First-principles data

Within DFT-PBEsol, Al1 Ba1 Ga3 (100) in I4mm (film thickness 9.1 Å) is found to have an electronic density of states near the Fermi level (within about 0.2 eV) of 0.535 states/eV per atom.